According to PBEsol ΔSCF on r2SCAN+rVV10 geometries, a surface O atom (bonded to Si, and to C of the adsorbate; 1.2 Å below the adsorbate-free surface's top heavy atom) beside reacted benzaldehyde (inserted into a surface Si-O bond) on dried non-crystalline SiO₂ with strained, surface-exposed Si and free OH at an areal density of 1.4 nm⁻² (surface coverage 0.69 nm⁻²) (remark: its lab check passed, but had no case like this; one small patch, and a learned potential made the glass; the surface is metastable, as it has a lower form; other products may be lower) has a core-level O 1s binding energy (from the vacuum level of the adsorbate-free surface, calibrated to one measured line) of 537.83 eV and a core-level O 1s binding-energy shift (relative to the substrate's own line) of -0.34 eV.